Within GGA-PBEsol, the neutral point defect N_i in Hf2Zr2C3N (R-3m) (32-atom supercell, referenced to the pure elements) is found to have a formation energy of 2.29 eV.

The neutral point defect O_i in CdNiO2 (R-3m) (32-atom supercell, referenced to the pure elements) was studied in GGA-PBEsol, where its formation energy equals 1.54 eV.